r²SCAN gives Li_{Ga} in monoclinic Ga2O3 (defect charge +1, Ga site with coordination number 4, local symmetry Cs) (remark: the ground state's spin is unsure) a mean Li–O distance (defect Li to 3 O neighbours) of 1.877 Å and a net spin magnetic moment of 3 Bohr magnetons.